First-principles data

formula	case	functional	shortest nonbonded C···Cu distance between adsorbate C and surface Cu [Å]	largest Co-C bond length change, adsorbed minus free molecule [Å]	largest adsorption-induced change in C-C bond length [Å]
Co(EtCp)2 adsorbed on bare Cu(111)	non-dissociative adsorption, θ = 0.67 nm⁻²	r²SCAN+rVV10	2.82	-0.085	0.022